{"compound": "fluorinated monoclinic HfO2(001) surface with 7.6 bridging F atoms per nm²", "system": "surface Hf atom (bonded to 3 O and 2 F, and to F of the adsorbate; 1.2 Å below the adsorbate-free surface's top heavy atom) beside reacted NF3 (split into NO (with O from the slab, with no bond to the surface) and 3 × F (on Hf)), coverage 0.95 per nm²", "method": "PBEsol ΔSCF on r2SCAN+rVV10 geometries", "remark": "its lab check passed, but had no case like this; one of several forms of this termination; the surface is metastable, as it has a lower form; its calibration, in a metal, may not carry over; other products may be lower; less sure for a transition metal in a compound", "Hf 4f7/2 binding energy (referenced to the vacuum level of the adsorbate-free surface, calibrated to one measured line) [eV]": 23.11}